Computed values

1. BiMg3N [Pm-3m, #221], N_{i} defect: HSE06 trap level Et − Ev (0/1−) 0.40 eV, trap depth Ec − Et (0/1−) 0.86 eV
2. monoclinic HfO2 [P21/c, #14], (Li_{i}–V_{Hf}) defect complex: HSE06 (remark: the host may rearrange around v_Hf–Li_i(+1)) trap level Et − Ev (1+/1−) 1.49 eV, trap depth Ec − Et (1+/1−) 4.19 eV
3. BaGaNdO4 [P212121, #19], V_{Ga} defect: HSE06 (remark: 4f levels left out) trap level Et − Ev (1+/1−) 1.68 eV, trap depth Ec − Et (1+/1−) 3.80 eV, trap level Et − Ev (1−/3−) 1.79 eV, trap depth Ec − Et (1−/3−) 3.68 eV
4. β-GeSe2 [P21/c], interstitial Ge: r2SCAN+rVV10 with HSE06 band edges (remark: further charges may be stable) trap level Et − Ev (2+/0) 1.07 eV, trap depth Ec − Et (2+/0) 1.37 eV
5. c-In2O3, (V_{O}–Zr_{In}) defect complex: HSE06 trap level Et − Ev (3+/2+) 2.33 eV, trap depth Ec − Et (3+/2+) 0.28 eV, trap level Et − Ev (2+/1+) 2.37 eV, trap depth Ec − Et (2+/1+) 0.23 eV
6. Bi2Mg4O9 [P-3c1, #165], Bi_{i} defect: r2SCAN with HSE06 band edges (remark: further charges may be stable) trap level Et − Ev (1+/0) 2.81 eV, trap depth Ec − Et (1+/0) 0.04 eV
7. T2-Al2C2Mg, Al_{Mg} defect: r2SCAN with HSE06 band edges trap level Et − Ev (1+/0) 2.48 eV, trap depth Ec − Et (1+/0) 0.01 eV
8. GaN, (C_{N}–Al_{Ga}) defect complex: HSE06 trap level Et − Ev (3+/0) 0.15 eV, trap depth Ec − Et (3+/0) 3.05 eV, trap level Et − Ev (0/1−) 0.83 eV, trap depth Ec − Et (0/1−) 2.37 eV
9. beta-Ga2O3, (H_{i}–C_{O}) defect complex: HSE06 trap level Et − Ev (3+/1+) 2.32 eV, trap depth Ec − Et (3+/1+) 1.86 eV, trap level Et − Ev (1+/1−) 2.62 eV, trap depth Ec − Et (1+/1−) 1.56 eV
10. F5SrY [C2/c, #15], H_{i} defect: HSE06 trap level Et − Ev (1+/1−) 6.34 eV, trap depth Ec − Et (1+/1−) 3.14 eV
11. Cs2Sn(NH2)6 [P-3], N vacancy: r2SCAN+rVV10 with HSE06 band edges trap level Et − Ev (1+/0) 3.10 eV, trap depth Ec − Et (1+/0) 1.15 eV, trap level Et − Ev (0/1−) 3.34 eV, trap depth Ec − Et (0/1−) 0.90 eV
12. CdSb-type SbZn, Se_{Sb} defect: r2SCAN with HSE06 band edges trap level Et − Ev (1+/1−) 0.22 eV, trap depth Ec − Et (1+/1−) 0.40 eV, trap level Et − Ev (1−/3−) 0.52 eV, trap depth Ec − Et (1−/3−) 0.10 eV
13. HfZrO4 [Pc], La on Hf's site next to La on Hf's site, an ordered alloy: r2SCAN (remark: the host may rearrange around La_Hf–La_Hf(0); La_Hf–La_Hf(-2) can rearrange into a lower defect; La_Hf–La_Hf can rearrange into a lower defect) trap level Et − Ev (0/2−) 0.32 eV
14. MgZn2N2 [P-3m1], interstitial H: HSE06 trap level Et − Ev (1+/0) 1.45 eV, trap depth Ec − Et (1+/0) 0.00 eV
15. SrCa5S6 [C2/m], S vacancy, site 8j at 0.24 0.33 0.75: HSE06 (remark: further charges may be stable) trap level Et − Ev (2+/1+) 1.79 eV, trap depth Ec − Et (2+/1+) 1.64 eV, trap level Et − Ev (1+/0) 2.84 eV, trap depth Ec − Et (1+/0) 0.58 eV
16. scheelite LuNbO4, Nb_{Lu} defect: DD-RSH-CAM (remark: further charges may be stable) trap level Et − Ev (2+/1+) 3.81 eV, trap depth Ec − Et (2+/1+) 2.66 eV, trap level Et − Ev (1+/0) 4.84 eV, trap depth Ec − Et (1+/0) 1.62 eV
17. Cd3O5Si [P4/nmm, #129], P_{Si} defect: HSE06 trap level Et − Ev (1+/0) 2.50 eV, trap depth Ec − Et (1+/0) 0.02 eV
18. BBi3O9Te [P63, #173], V_{B} defect: r2SCAN with HSE06 band edges trap level Et − Ev (2+/1+) 0.81 eV, trap depth Ec − Et (2+/1+) 3.22 eV, trap level Et − Ev (1+/1−) 1.47 eV, trap depth Ec − Et (1+/1−) 2.56 eV, trap level Et − Ev (1−/3−) 1.53 eV, trap depth Ec − Et (1−/3−) 2.50 eV
19. BCuHg2S4 [I-4, #82], Si_{B} defect: HSE06 (remark: further charges may be stable) trap level Et − Ev (1+/0) 1.25 eV, trap depth Ec − Et (1+/0) 0.00 eV
20. B2BaHfO6 [R-3c, #167], H_{i} defect: HSE06 trap level Et − Ev (1+/1−) 3.61 eV, trap depth Ec − Et (1+/1−) 2.98 eV
21. N2Sr2Zn [I4/mmm, #139], N_{Zn} defect: HSE06 trap level Et − Ev (3+/1+) 0.53 eV, trap depth Ec − Et (3+/1+) 1.14 eV
22. corundum (Al2O3), (La_{Al}–Hf_{Al}) defect complex: HSE06 (remark: some electrons of Hf_Al–La_Al(-2) may be the host's own; the host may rearrange around Hf_Al–La_Al(-2)) trap level Et − Ev (1−/2−) 7.83 eV, trap depth Ec − Et (1−/2−) 0.28 eV
23. AgGaGeS4 [I-4], Al on Ge's site: HSE06 (remark: further charges may be stable) trap level Et − Ev (0/1−) 0.40 eV, trap depth Ec − Et (0/1−) 2.67 eV
24. ordered In0.2Al0.8Sb [Imm2, #44], V_{Sb} defect, 2b site (0, 0.5, 0.22): r2SCAN+rVV10 with HSE06 band edges (remark: further charges may be stable) trap level Et − Ev (1+/1−) 0.56 eV, trap depth Ec − Et (1+/1−) 1.04 eV, trap level Et − Ev (1−/2−) 1.28 eV, trap depth Ec − Et (1−/2−) 0.32 eV, trap level Et − Ev (2−/3−) 1.29 eV, trap depth Ec − Et (2−/3−) 0.31 eV
25. rutile (O2Ti), Rh_{Ti} defect: DD-RSH-CAM (remark: further charges may be stable) trap level Et − Ev (1+/0) 0.89 eV, trap depth Ec − Et (1+/0) 3.18 eV, trap level Et − Ev (0/1−) 1.35 eV, trap depth Ec − Et (0/1−) 2.72 eV, trap level Et − Ev (1−/2−) 3.58 eV, trap depth Ec − Et (1−/2−) 0.49 eV
26. pyrochlore O7Ti2Tm2, Zr_{Tm} defect: HSE06 (remark: 4f levels left out) trap level Et − Ev (1+/0) 3.72 eV, trap depth Ec − Et (1+/0) 0.69 eV, trap level Et − Ev (0/1−) 3.81 eV, trap depth Ec − Et (0/1−) 0.60 eV
27. Ag2O3Si [P212121, #19], B_{Si} defect: r2SCAN with HSE06 band edges trap level Et − Ev (0/1−) 0.97 eV, trap depth Ec − Et (0/1−) 1.05 eV
28. Ag2ZnSiSe4 [I-4], Se vacancy: HSE06 trap level Et − Ev (2+/0) 0.66 eV, trap depth Ec − Et (2+/0) 1.31 eV
29. BiInTeS2 [P21/m], Mg on In's site: DD-RSH-CAM (remark: further charges may be stable) trap level Et − Ev (1+/1−) 0.36 eV, trap depth Ec − Et (1+/1−) 1.28 eV
30. Al3Ge2O14SbSr3 [P321, #150], V_{Sb} defect: r2SCAN with HSE06 band edges (remark: further charges may be stable) trap level Et − Ev (3+/2+) 0.22 eV, trap depth Ec − Et (3+/2+) 5.25 eV, trap level Et − Ev (2+/1+) 1.22 eV, trap depth Ec − Et (2+/1+) 4.25 eV, trap level Et − Ev (1+/0) 1.62 eV, trap depth Ec − Et (1+/0) 3.85 eV
31. Se5Te [C2, #5], N_{Se} defect, direct coordinates 0.11 0.61 0.34, Wyckoff symbol 4c: r2SCAN+rVV10 with HSE06 band edges trap level Et − Ev (0/1−) 0.45 eV, trap depth Ec − Et (0/1−) 0.93 eV
32. Mg6O8Zr [Fm-3m, #225], F_{O} defect, atomic position 24e: 0.24, 0, 0: r2SCAN with HSE06 band edges (remark: further charges may be stable; The perfect crystal gains by a distortion that a defect or a carrier set off in another calculation, so it is probably unstable at 0 K, and these numbers are for the undistorted form) trap level Et − Ev (1+/0) 4.79 eV, trap depth Ec − Et (1+/0) 1.42 eV